First-principles data

1. PbAlAsSe [P4/mmm]: PBEsol average volume per atom 23.3 Å³ per atom
2. Fe3TeO6 [R3, No. 146]: PBE average volume per atom 11.4 Å³ per atom
3. MgCd4ZnS6 [P3m1, No. 156], +1.2% biaxial strain in the (10-10) plane: PBEsol average volume per atom 23.7 Å³ per atom
4. Fe3Co2Mn [P-3m1, No. 164]: MACE-MPA-0 (machine-learned potential) average volume per atom 11.5 Å³ per atom